* Ti₂SiC (P4/mmm): LDA (remark: doubtful: the cell and its end members may not have kept one structure) alloy formation enthalpy from the Fm3̄m parent compounds TiC and TiSi 429.8 meV atom⁻¹